DFT results

HSE06 on r2SCAN+rVV10 geometries gives a bilayer van der Waals heterostructure of CdCl2 on ZrSe2 in the antiparallel AbC AcB configuration (stacking sequence read from the bottom up, capital letters denote anions, lattice-matched by strain) (remark: not checked against measurements) a valence-band maximum (VBM) at Γ vs. vacuum above the slab of -6.170 eV, a layer 1 contribution to the VBM (layers counted from the bottom) of 100 %, a layer 2 contribution to the VBM (layers counted from the bottom) of 0.00 %, a CB edge position (M point) vs. top vacuum level of -4.948 eV, a projected weight of the lowest-energy conduction band state on layer 1 from the bottom of 100 % and a projected weight of the lowest-energy conduction band state on layer 2 from the bottom of 0.00 %.
optB88-vdW//rev-vdW-DF2 predicts that the reaction SiHCl3* → SiHCl2* + Cl* on Si-terminated NiSi2(111) precovered with 7.8 CO per nm² (1.15 nm² cell) (remark: the same calculation in rev-vdW-DF2 missed its lab check on clean surfaces' barriers; the surface itself rearranges; the layer rearranges into a lower form than its reference; the layer has a lower arrangement that the search missed; counts from the reactant's rearranged layer; the top may be too high, as its layer is in a higher form than the reactant's; the layer is metastable; the barrier may be too low, as DFT didn't follow the whole path) has an activation energy (Ea) relative to the adsorbed reactant state of 2.37 eV.
LAK with a full core hole on r2SCAN geometries gives an O atom (neighbours Ga at 1.89 Å (which has 4 O), In at 2.22 Å (6 O), Zn at 2.25 Å (5 O), In at 2.46 Å (6 O), In at 2.54 Å (4 O); 3.01 Å from the defect) at an O vacancy (charge 0; the missing O was bonded to 1 In, 1 Ga and 1 Zn; nearest metals In at 1.8 Å, Ga at 2.5 Å, Zn at 2.6 Å, Zn at 2.7 Å and In at 3.3 Å) in amorphous In-Ga-Zn oxide (In:Ga:Zn = 3:2:1) (1 eV broadening, energy scale calibrated to ZnO's measured peak) (remark: such values missed their lab check; a learned potential made the glass; it may ionize in a larger cell) an O K-edge absorption onset at a cross section of 0.25 Mb of 531.12 eV, a centroid energy of the O K-edge absorption spectrum between 528 and 548 eV of 538.15 eV, an energy of the 1st of 4 peaks in the oxygen K-edge X-ray absorption spectrum of 533.5 eV, a position of the 2nd of 4 oxygen K-edge absorption peaks of 535.5 eV, an energy position of peak 3 of 4 in the O K-edge absorption spectrum of 537.3 eV and an O K-edge XAS peak position (4th of 4 peaks) of 541.2 eV.
HSE gives Sc on La's site in hexagonal La2O3 in P-3m1 (charge +1, spin 1/2, about Cs symmetry, nucleus: O with 4 La at 2.38 to 2.46 Å, 3.0 Å from the atom with the most spin, mean of 2 alike) a smallest-magnitude principal value of the ¹⁷O hyperfine tensor of 1.34 MHz, a ¹⁷O principal hyperfine coupling constant (middle by magnitude) of 1.40 MHz, a largest-magnitude principal value of the ¹⁷O hyperfine tensor of -9.70 MHz and a core correction A1c to the ¹⁷O Fermi-contact hyperfine coupling of 2.98 MHz.
r2SCAN+rVV10 on rescaled r2SCAN geometries gives Ar trapped at a vacancy of Rh in cubic RhAl (rhodium aluminide) in Pm-3m, #221 (argon with 8 Al and 6 Rh in its coordination shell) (remark: not checked against measurements; the small cell strains the interstitial, raising its energy) an interstitial Ar–vacancy binding energy without zero-point correction (positive = attractive) of 6.32 eV and a trapping energy of interstitial argon at the vacancy (positive if trapping is favourable, including r2SCAN zero-point energy) of 6.34 eV.
PBEsol on HSE06 geometries predicts that interstitial Pt in alpha-Al2O3 in R-3c (charge +1, spin 1/2, about C1 symmetry, nucleus: Pt with 5 O at 2.02 to 2.31 Å and 1 Al at 2.19 Å, part of the defect and with the most spin) has a Voronoi atomic spin population ρ of 0.602 electrons.
HSE gives Sb on In's site in InAlP2 in P-4m2 (with the pure elements as reservoirs) (remark: not checked against measurements) a midgap formation energy of 2.35 eV, a favoured charge state with the Fermi energy at the middle of the band gap of 1 e, a defect formation energy at the valence band maximum (q = +2) of 0.22 eV, a defect formation energy at the valence band maximum (q = +1) of 1.22 eV, a defect formation energy at the valence band maximum (q = 0) of 2.57 eV and a defect formation energy at the valence band maximum (q = -1) of 4.69 eV.
r2SCAN-D4//ωB97X-D3(BJ) predicts that the product complex of the gas-phase reaction Hf(CH3O)(MeCp)2(CH3) + HOSiH2OSiH2OH → Hf(OSiH2OSiH2OH)(MeCp)2(CH3) + CH3OH (singlet; path: proton relay through the neighboring OH; second reactant: a molecular model of a pair of neighbouring silanols; surface modeled: silica) (remark: not checked against measurements) has a H − H(separated reactants) at 298 K of -66.6 kJ/mol.
r2SCAN+rVV10 predicts that the reaction Si-C + H2S → Si-SH + H-C of one molecule with one Si-C bond in Si42C10O64 model of amorphous silicon oxycarbide containing 9 at.% carbon and no hydrogen (at one 2.05 Å bond picked for a low transition state, with the attacked Si bonded to 2 O and 2 C, and the leaving C to 4 Si at angles of 100°, 101° and 113° to the bond, in the product) (remark: the glass is a bond-switching model) has a distance of the departing carbon atom from the attacked silicon atom of 3.30 angstrom, a Si(attacked)–S(molecule) distance of 2.17 angstrom, a r(S_mol···H_transferred) of 2.62 angstrom and a C···H distance (leaving atom to transferred atom) of 1.11 angstrom.
r²SCAN predicts that an Ag atom inserted into amorphous TiO2 (in charge state +1, EF = (E_VBM + E_CBM)/2, averaged over the most favourable site per cell) (remark: not checked against measurements; a learned potential made the glass) has an E_sol (ref. bulk Ag) of -0.17 eV and an E_sol vs. isolated Ag atom of -3.04 eV.
r²SCAN gives an O atom (bonded to 1 In and 2 Ga at 1.80 to 2.08 Å) in amorphous InGaO_x (In/Ga = 1/2) (pristine, quenched model 7) (remark: such values missed their lab check; a learned potential made the glass) a C_Q(¹⁷O) of 4.94 MHz and an electric-field-gradient (EFG) asymmetry η of 0.69.
r2SCAN+rVV10 on rev-vdW-DF2 geometries predicts that an ordered monolayer of the aminosilane C16H21NSi (O-H* + R-SiMe2(NMe2) → O-SiMe2R* + HNMe2, R = biphenyl-4-yl) on (0001) face of 4H-SiC fully covered with OH, one on each surface Si atom (2.44 × 10¹⁴ molecules/cm², 1 per cell) (remark: this kind of calculation missed its lab check; on the hexagonally stacked one of this polytype's two terraces; such changes were mostly too negative; the uncoated slab has two close forms, which differ in work function) has a ΔΦ (vacuum level shift, no band bending) of -0.05 eV.